GaN(10-10) surface with one terminal Ga-F bond per top-layer Ga and one terminal N-H bond per top-layer N, etch step *GaF + HF(g) → *GaF-F + H (on 1 N) (HF splitting its H-F bond), computational cell spanning 0.99 nm² in the surface plane
functional: RPBE//r²SCAN+rVV10
remark: not checked against measurements; a higher saddle may lie on the way; the saddle covers only a later part of the step; the saddle covers only part of the step
reverse barrier: 1.10 eV

cesium interstitial in amorphous Si2N2O, ε_F = E_g/2, referenced to the VBM
functional: PBEsol on r²SCAN geometries
remark: not checked against measurements; a learned potential made the glass; the guest binds to a flaw of the glass in some cells
most stable charge state: 1 e

Si, Zn_Si–Na_i pair, charge 0, spin 1/2, about Cs symmetry, nucleus: Si with 4 Si at 2.35 to 2.36 Å, 3.75 Å from the atom with the most spin, mean of 2 alike
functional: HSE06
remark: probably depends on the cell's size; the isotropic part lacks core polarization
isotropic ²⁹Si hyperfine coupling a: -14.6 MHz
axial ²⁹Si hyperfine coupling b (A∥ = a + 2b): -5.18 MHz

breaking of the Al-O bond in a cluster model of Al2O3, Al(OH)F(H2O)-OAl(OH)2(H2O), on reaction with H3PO4 in the aqueous phase, extra explicit waters: 3, etchant: 1 M, path: new group binds to the metal first
functional: PBE0-D3(BJ)/SMD//B3LYP-D4
remark: this method missed its lab check; the metal has fewer neighbors than in many solids, so may react far more easily than its film; the metal may hold too few waters; ωB97M-V's barriers on metals are below measured ones; forms with a further bridge, which can be much lower, were left out
Gibbs energy barrier at 25 °C (largest rise from the reactants or any minimum reached first): 54.9 kJ/mol
log10 of the Eyring rate per bond in s⁻¹ (25 °C, 1 mol/L of etchant): 3.2

hydroxylated monoclinic HfO2(-111) with 2.3×10¹⁴ cm⁻² terminal and 2.3×10¹⁴ cm⁻² bridging OH groups, reaction O-H* + O-Zr(NMe2)3* → (O)2Zr(NMe2)2* + HNMe2 (later ligand exchange; following O-H* + Zr(NMe2)4 → O-Zr(NMe2)3* + HNMe2; the grafted Zr is bonded to two O of the surface), cell cross-section 1.31 nm² parallel to the surface
functional: transition-state theory on rev-vdW-DF2//r²SCAN+rVV10
remark: r2SCAN+rVV10 missed its lab check on barriers; the products lie above the transition state
log10 of the rate constant of crossing the barrier in s⁻¹ (100 °C): -2.4
log10 of the rate constant of crossing the barrier in s⁻¹ (200 °C): 0.7
log10 of the rate constant of crossing the barrier in s⁻¹ (300 °C): 2.7
log10 of the rate constant of crossing the barrier in s⁻¹ (400 °C): 4.1

(La, Na) co-doped Ruddlesden-Popper Sr5Ti4O13 (1 La and 1 Na on Sr sites per 2 formula units), lowest-energy ordering found, relaxed to zero stress, SG P1, in-plane axes of the ideal Ruddlesden-Popper cell labeled a ≤ b
functional: r²SCAN+rVV10
remark: not checked against measurements; functionals disagree on whether it's polar; the cell is polar, so this may be a frozen ferroelectric's response; includes local shifts around the defects
ionic polarization from formal charges: 6.2 μC/cm²

O vacancy near the interface of an amorphous Al2O3 layer on a MoS2 monolayer, interface 2, depth 3.8 Å into a-Al2O3, 3 aluminum neighbors
functional: HSE06+D3(BJ)
remark: one site in one model
net spin moment (charge state 0): 0.00 μB
shortest distance across the vacancy, Al-Al (charge state 0): 2.67 Å

α-cristobalite SiO2(101) with 4.9 single silanols per nm², band of the N-N stretch of NH2 bonded to N and Ru (mixed with the wag of NH2 bonded to N and Ru; one mode per cell) at the reacting site after the step O-Ru(EtCp)* + N2H4 → O-Ru(NHNH2)* + EtCpH (earlier: Ru(EtCp)(dmpd) binds at O-H and loses dmpd as Hdmpd; dmpd = 2,4-dimethylpentadienyl), 1.6 nm² cell
functional: PBEsol
remark: such values missed their lab check in r2SCAN+rVV10; the product may have lower forms
harmonic wavenumber: 942 cm-1

HfZrO4 (Pc, No. 7), Al_Hf–H_i pair, polar orthorhombic phase, Hf and Zr in alternate (001) planes, charge -1, spin 1/2, about C1 symmetry, nucleus: O with 2 Hf at 2.13 to 2.26 Å and 2 Zr at 2.15 to 2.21 Å, 2.21 Å from the atom with the most spin
functional: HSE06
remark: this charge is never the stable one
principal ¹⁷O hyperfine value (smallest in size): -1.03 MHz
principal ¹⁷O hyperfine value (middle in size): -1.77 MHz
principal ¹⁷O hyperfine value (largest in size): -16.9 MHz
core-polarization part of the isotropic ¹⁷O hyperfine coupling: 2.96 MHz

hydroxylated α-Al2O3(0001) termination with 15.3 μ-OH/nm², surface O atom (bonded to 2 Al, and to Hf of the adsorbate; level with the adsorbate-free surface's top heavy atom; one of 3 alike) beside the adsorbed product of the step O-H* + (O)2HfCl2* → (O)3HfCl* + HCl (earlier: HfCl4 binds at O-H and loses Cl as HCl, then the grafted group loses Cl as HCl to another O-H), at a coverage of 0.73/nm²
functional: r²SCAN on r²SCAN+rVV10 geometries
remark: the product may have lower forms
range of the initial-state O 1s shifts over the like atoms (highest less lowest): 0.16 eV

hydroxylated bixbyite In2O3(111), with 3.4 bridging OH per nm², O atom (in C2H6GaO; bonded to H and Ga; accepting an H bond from O) of the adsorbed product of the step O-GaEt2* + H2O → O-GaEt(OH)* + C2H6 (earlier: GaEt3 binds at O-H and loses Et as C2H6), coverage 0.56 per nm²
functional: r²SCAN+rVV10
remark: the product may have lower forms
bond length O-H: 0.96 Å
bond length O-Ga: 1.86 Å
hydrogen-bond length from H to its acceptor (accepted from O): 1.76 Å
height above the adsorbate-free surface's top heavy atom: 1.8 Å

non-crystalline In–Ga–Zn oxide with [In]:[Ga]:[Zn] = 1:4:1, O atom (bonded to 3 Ga; 3.16 Å from the defect) at an O vacancy holding two H (charge +2; as one H on metal and a hydroxyl; the missing O was bonded to 1 In, 1 Ga and 1 Zn; nearest metals Ga at 2.0 Å, In at 2.2 Å, Zn at 2.2 Å, Ga at 3.2 Å and Ga at 3.8 Å)
functional: r²SCAN
remark: such values missed their lab check; a learned potential made the glass
quadrupole coupling C_Q of ¹⁷O: 6.11 MHz
field-gradient asymmetry η: 0.12